First-principles data

With HSE06, we obtain for the (0001) surface of rhombohedral NiGeO₃ (R3̄) (4.5 Å thick) a magnetic moment of 0.40 μB per atom.
Calculations on tetragonal BiNiO₄ (I4₁md) with PBEsol yield a density of states within about 0.4 eV of the Fermi level of 0.361 states/eV per atom, a spin polarisation near the Fermi level of -32.37 % and a largest spin moment on one atom of 0.647 μB.